## Cs2RbNbOF5 [I4mm], substitutional In impurity at the Nb site, 1 in 4
r²SCAN+SOC results
remark: doubtful: a missing or small moment may come from starting with too little spin, or none
density of electronic states g(E) within roughly 0.4 eV on either side of the Fermi level: 0.211 states/eV per atom

## Mg4RhCu3 [P4/mmm], neutral antisite Mg on the Cu sublattice (site 3 of 3), 32-atom cell
vdW-DF2 results
density of electronic states g(E) within roughly 0.4 eV on either side of the Fermi level: 0.394 states/eV per atom

## TaWMoP3 [R3], neutral W interstitial, 24-atom cell
HSE06 results
density of electronic states g(E) within roughly 0.4 eV on either side of the Fermi level: 0.338 states/eV per atom

## β-Ta2N, substitutional Pb impurity at the Ta site, 1 in 18
rev-vdW-DF2 results
density of electronic states g(E) within roughly 0.4 eV on either side of the Fermi level: 0.382 states/eV per atom

## Zr2TiNb3N6 [P3m1], substitutional C impurity at the N site (site 3 of 6), 1 in 24
HSE06 results
density of electronic states g(E) within roughly 0.4 eV on either side of the Fermi level: 0.274 states/eV per atom

## Ti2WTa2C5 [R3m], neutral C vacancy defect (next to 3 Ti and 3 W), 40-atom cell
r2SCAN results
density of electronic states g(E) within roughly 0.4 eV on either side of the Fermi level: 0.320 states/eV per atom

## V4ZnGeC2 [P-6m2]
LDA results
density of electronic states g(E) within roughly 0.4 eV on either side of the Fermi level: 0.657 states/eV per atom

## Ca2Cu3AlGe4 [P-4m2]
r²SCAN+D3(BJ)+SOC results
density of electronic states g(E) within roughly 0.4 eV on either side of the Fermi level: 0.254 states/eV per atom